Computed values

Formula  Symmetry  Case  Method  Remark  Result
Ca-Au-Ag-Al compound CaAu2AgAl2  P-3m1  (10-10) face, 7.7 Å thick  PBEsol  -  density of states within about 0.2 eV of the Fermi level 0.387 states/eV per atom
Ca2GeO4  Fddd  -  HISS  -  computed widest gap near the Fermi level 6.436 eV; computed gap between filled and empty levels 6.436 eV
stannite Cu2ZnGeSe4  -  Mn_{Zn}, sublattice concentration 1/4  PBEsol  doubtful: the moment doesn't fit the electron count, so bands are partly filled on this k-mesh  net spin moment of the cell 4.899 μB; largest spin moment on one atom 4.074 μB
CdGaSbSe  R3m  S substituting for Sb, 1 in 13  r2SCAN  -  lattice constant a 4.318 Å; lattice constant c 21.31 Å; mean distance from the doped site to its 4 nearest neighbours 2.555 Å; change in volume per atom -0.565 %